First-principles data

CsBaZn[B(OH)4]F4 (space group No. 82), (100)-oriented surface | r²SCAN | valence band maximum below the vacuum level 6.34 eV
CaFe2O4-type SrIn2O4 (100)/hexagonal MoS2 (0001) interface | r2SCAN+rVV10 | work of separation 0.420 J m⁻² | shortest film–substrate distance 3.16 Å | dipole-induced potential shift at the interface -0.422 eV
cubic ZnGa2O4 (100)/cubic ZnAl2O4 (100) interface, lattice match 2 | r2SCAN+rVV10 | work of separation 5.55 J m⁻² | shortest film–substrate distance 1.90 Å | dipole-induced potential shift at the interface -0.387 eV
DyCo2SiB (space group No. 123) | r²SCAN | shear modulus 110 GPa | E-modulus 265 GPa
rhombohedral CaCN2 (01-12)/rock-salt LiF (100) interface | r2SCAN+rVV10 | work of separation 0.566 J m⁻² | shortest film–substrate distance 2.19 Å | dipole-induced potential shift at the interface 0.231 eV
Li2ZnBe3B2O8 (space group No. 81), (102)-oriented surface | r²SCAN | surface energy σ 1.03 J m⁻²
cubic RbCl (100)/cubic SiC2N4 (100) interface | r2SCAN+rVV10 | shortest film–substrate distance 2.15 Å
hexagonal GaN (10-10) on a trigonal SrSb2O6 (11-20) substrate, lattice match 3 | r2SCAN+rVV10 with HSE06 band edges | valence band step from SrSb2O6 to GaN 2.00 eV | conduction band step from SrSb2O6 to GaN 0.342 eV
Fd-3m TiW(110) [bcc (110)] on F-43m GaN(110) | r2SCAN+rVV10 (remark: this method failed a lab check: work of separation) | work of separation 3.85 J m⁻²
Pnma GdScO3(100) on P21/c La2Si2O7(011) | r2SCAN+rVV10 with HSE06 band edges (remark: 4f levels left out) | valence band step from La2Si2O7 to GdScO3 1.33 eV | conduction band step from La2Si2O7 to GdScO3 0.664 eV
P-3m1 MgCl2(0001) on Fm-3m KCl(100) | r2SCAN+rVV10 | work of separation 0.166 J m⁻² | shortest film–substrate distance 3.54 Å | dipole-induced potential shift at the interface -0.0461 eV
InAs0.875Sb0.125/In0.25Al0.75As0.5625Sb0.4375 on In0.75Al0.25As(001) | HSE06 + SOC | valence band step from In0.25Al0.75As0.5625Sb0.4375 to InAs0.875Sb0.125 0.223 eV | calculated band gap Eg of InAs0.875Sb0.125 0.139 eV
cubic BeSe (110) on a hexagonal CdS (11-20) substrate | r2SCAN+rVV10 with HSE06 band edges | valence band step from CdS to BeSe 0.922 eV | conduction band step from CdS to BeSe 2.07 eV
F-43m GaN(110) on I-42d SiO2(101) | r2SCAN+rVV10 with HSE06 band edges | valence band step from SiO2 to GaN 1.98 eV | conduction band step from SiO2 to GaN -2.84 eV; vs lab value: the interface of GaN with SiO2: valence band offset = 3.2 eV (GaN's edge is the higher, jet vapour deposited SiO2, F-N plot); the interface of GaN with SiO2 (amorphous): conduction band offset = 3.6 eV (in size, film)
trigonal Pd3P2S8 (0001) on a cubic Ge (111) substrate | r2SCAN+rVV10 with HSE06 band edges | valence band step from Ge to Pd3P2S8 -1.97 eV | conduction band step from Ge to Pd3P2S8 -0.119 eV
Pt on CdSe(10-10) | r²SCAN | interfacial energy γ 0.810 J m⁻²
Fm-3m Al(100) on P21/c La2Si2O7(100) | r2SCAN+rVV10 with HSE06 band edges (remark: this method failed a lab check: a barrier's change between two metals on one substrate) | electron Schottky barrier 4.32 eV | hole Schottky barrier 2.63 eV
fcc Pt (100)/orthorhombic Y3Ge5 (011) interface, lattice match 2 | r2SCAN+rVV10 | work of separation 4.15 J m⁻² | shortest film–substrate distance 2.40 Å | contact potential 1.38 eV
rhombohedral AlF3 (11-20)/columbite MgNb2O6 (010) interface, lattice match 2 | r2SCAN+rVV10 | work of separation 1.28 J m⁻² | shortest film–substrate distance 1.89 Å | dipole-induced potential shift at the interface 3.07 eV
cubic KMgF3 (100) on a tetragonal LaOF (001) substrate | r2SCAN+rVV10 with HSE06 band edges | valence band step from LaOF to KMgF3 -3.55 eV | conduction band step from LaOF to KMgF3 -0.147 eV
P4/nmm WO3(001) on Cmcm Ta3N5(110) | r2SCAN+rVV10 | work of separation 0.670 J m⁻² | shortest film–substrate distance 2.15 Å | dipole-induced potential shift at the interface 0.431 eV
α-W (110) on a chalcopyrite CuAlTe2 (001) substrate, lattice match 2 | r2SCAN+rVV10 with HSE06 band edges (remark: this method failed a lab check: a barrier's change between two metals on one substrate) | electron Schottky barrier 1.76 eV | hole Schottky barrier 0.349 eV
cubic AgBr (110) on a cubic AlAs (110) substrate, lattice match 2 | r2SCAN+rVV10 with HSE06 band edges | valence band step from AlAs to AgBr -0.921 eV | conduction band step from AlAs to AgBr -0.956 eV
cubic ErSb (100) on a cubic SrSe (100) substrate | r2SCAN+rVV10 with HSE06 band edges (remark: this method failed a lab check: a barrier's change between two metals on one substrate; 4f levels left out) | electron Schottky barrier 0.633 eV | hole Schottky barrier 2.31 eV